LaSF (R-3m) / PET-MAD-S 1.6 (machine-learned potential) / mean κ_lat (T = 300 K): 3.333 W/(m K) / in-plane (⊥ c) lattice thermal conductivity at 300 K: 3.492 W/(m K) / lattice contribution to the c-axis thermal conductivity at 300 K: 3.016 W/(m K) / direction-averaged lattice contribution to the thermal conductivity at 300 K with every element isotopically pure: 3.336 W/(m K)